AgInTe2 in I-42d, +2.25% uniaxial strain along [110], other dimensions held | PBEsol+D3(BJ) | E(ε) − E(0) 3.565 meV per atom | longitudinal stress in uniaxial tension (+) or compression (−) 1.584 GPa